DFT results

Formula  Symmetry  System  Method  Remark  Energy per unit cross-sectional area to cleave into two relaxed surfaces [J/m^2]
elemental rhodium  Fm-3m  (111) cleavage through a layer of substitutional Hf on Rh sites, Hf coverage 4.0 atoms nm⁻² or 1 per 4 primitive 1×1 cells, no net cell charge, cleavage through a 2.19 Å interlayer gap  r2SCAN+rVV10 on r2SCAN geometries  not checked against measurements; r2SCAN probably overstates the clean faces' magnetism  5.36
molybdenum  Im-3m  (100) cleavage through a layer of substitutional Pb on Mo sites, Pb coverage 2.52 atoms nm⁻² or 1 per 4 primitive 1×1 cells, no net cell charge, cleavage through a 1.58 Å interlayer gap  PBEsol on rescaled r2SCAN geometries  not checked against measurements; may be of another magnetic state  5.35